Q: What does r2SCAN+rVV10 give for a freestanding (011)-oriented monoclinic Hf0.5Zr0.5O2 (P21/c) thin film with a thickness of 8 cation layers (layered Hf/Zr ordering, 1 adsorbed HCl per face, 38 Å² surface cell) (remark: not checked against measurements)?
A: The surface energy (mean of both faces, relative to the crystal and free HCl at 0 K) is 0.67 J/m², the energy relative to the bulk monoclinic (P21/c) phase and free HCl at 0 K is 195.5 meV per cation and the energy change from the bare film (per HCl taken up, negative if favorable) is -2.866 eV.

Q: What does DFT (PBEsol) give for the oxygen-vacancy pair (O_Se–V_W) in 2H-WSe2 [P63/mmc, No. 194] (2H polytype, at the measured lattice, charge -3, Cs symmetry, local vibrational mode: the 3rd highest of 4) (remark: may lie within the host's longitudinal optical band)?
A: The harmonic wavenumber is 314 cm-1.